DFT results

Formula  Symmetry  Method  Result
Pt7Ni4Ti  P-1  r²SCAN  average Bader charge of Ti 1.66 e; average Bader charge of Ni 0.37 e; average Bader charge of Pt -0.45 e
RhBa2O5  Pnma  r2SCAN shifted to the HSE06 gap  RI at 589 nm (along a) 3.63; refractive index at 589 nm for light polarized along b 4.11; real part of the refractive index for E ∥ c at 589 nm 3.43
AgZr4Mg  P4/mmm  r²SCAN  ε_2^inter(3 eV) 15; ε_2^inter(5 eV) 6.1
TiAuZn  P-6m2  r²SCAN  C_abs/V of a small sphere in water (400–700 nm) 19 μm²/μm³; C_abs/V of a small sphere in water (700–1350 nm) 4.4 μm²/μm³
AlAsS4  I222  r2SCAN+rVV10  closest As–S contact distance 2.18 Å; closest Al–S contact distance 2.27 Å
AuRh2La2  P4/mbm  r²SCAN  lanthanum 5d density of states at the Fermi energy per eV per lanthanum atom 0.69; lanthanum 4f density of states at the Fermi energy per eV per lanthanum atom 0.070; rhodium 4d density of states at the Fermi energy per eV per rhodium atom 0.41; gold 5d density of states at the Fermi energy per eV per gold atom 0.094
Al4TaTi5  P4/mmm  r²SCAN  real part ε_1 of the complex permittivity for 633 nm light -1.8; absorptive part ε_2 of the complex permittivity for 633 nm light 24
Ni2Y3Ge2  Immm  r²SCAN  Y 4d PDOS per atom integrated over occupied states 2.0; occupied Y 4d band center relative to the Fermi level -2.10 eV; Ni 3d PDOS per atom integrated over occupied states 8.9; occupied Ni 3d band center relative to the Fermi level -1.88 eV; Ge 4s PDOS per atom integrated over occupied states 1.4; occupied Ge 4s band center relative to the Fermi level -8.73 eV
SrZnGe3  I4mm  r²SCAN  maximum ρλ over the transport axes 72.1 ×10⁻¹⁶ Ω m²
RbK2Ni2F7  I4/mmm  r2SCAN+U  net magnetization 0.00 μB/atom
Sc5CS5  C2/m  r²SCAN  C_abs/V of a small sphere in water (400–700 nm) 7.3 μm²/μm³; C_abs/V of a small sphere in water (700–1350 nm) 8.3 μm²/μm³
C10H8Br2CdCl2N2  P21/c  r2SCAN+rVV10  average QTAIM atomic volume of N 13.6 Å3; average QTAIM atomic volume of H 5.8 Å3; average QTAIM atomic volume of Cd 15.7 Å3; average QTAIM atomic volume of C 10.3 Å3; average QTAIM atomic volume of Br 33.8 Å3; average QTAIM atomic volume of Cl 30.6 Å3